O₉ScSr₃Ta₂ (No. 164), neutral Sc_Sr center (site 1 of 2), 30-atom host supercell
functional: GGA-PBEsol
electronic DOS in a window of about ±0.4 eV centered on the Fermi energy: 0.329 states/eV per atom

Ti3MoRuCo (P4mm), neutral Ti vacancy (next to 4 Co, 4 Ru and 6 Ti), 24-atom cell
functional: r²SCAN
electronic DOS in a window of about ±0.4 eV centered on the Fermi energy: 0.812 states/eV per atom
spin polarisation near the Fermi level: -0.95 %
cell spin magnetic moment: 1.928 μ_B
largest atomic spin magnetic moment: 1.171 μ_B

C₃Si₈Sn₃ (No. 8)
functional: LDA
electronic DOS in a window of about ±0.4 eV centered on the Fermi energy: 0.204 states/eV per atom

Mg₂PdSr (No. 63), neutral Hᵢ center, 32-atom host supercell
functional: HSEsol
electronic DOS in a window of about ±0.4 eV centered on the Fermi energy: 0.456 states/eV per atom

rhombohedral barium bismuthate, Na_Ba center, 1-in-6 replacement
functional: HSE06
remark: doubtful: the cell isn't fully relaxed
electronic DOS in a window of about ±0.4 eV centered on the Fermi energy: 0.056 states/eV per atom

AsSc₅Si₂ (No. 69), neutral V_As center, 32-atom host supercell
functional: TM
electronic DOS in a window of about ±0.4 eV centered on the Fermi energy: 1.087 states/eV per atom

SnTe₂Y₃ (No. 15), I_Te center (site 2 of 2), 1-in-12 replacement
functional: HSE12s
electronic DOS in a window of about ±0.4 eV centered on the Fermi energy: 0.309 states/eV per atom

Mg₅Zn₄ (No. 139), In_Zn center, 1-in-12 replacement
functional: BEEF-vdW
electronic DOS in a window of about ±0.4 eV centered on the Fermi energy: 0.354 states/eV per atom

Cu₇Ge (No. 225), Sb_Ge center, 1-in-4 replacement
functional: r²SCAN
remark: doubtful
electronic DOS in a window of about ±0.4 eV centered on the Fermi energy: 0.296 states/eV per atom

Al₈Ni (No. 139), Si_Al center (next to 11 Al and 1 Ni), 1-in-24 replacement
functional: r²SCAN
electronic DOS in a window of about ±0.4 eV centered on the Fermi energy: 0.374 states/eV per atom

Nb2GaC MAX phase (P63/mmc), Ti substituting for Nb, 1 in 16
functional: rev-vdW-DF2
electronic DOS in a window of about ±0.4 eV centered on the Fermi energy: 0.407 states/eV per atom

C₆NbTa₄V (No. 156), Mn_V center, 1-in-4 replacement
functional: LDA
electronic DOS in a window of about ±0.4 eV centered on the Fermi energy: 0.394 states/eV per atom
spin polarisation near the Fermi level: 7.18 %
cell spin magnetic moment: 2.454 μ_B
largest atomic spin magnetic moment: 2.010 μ_B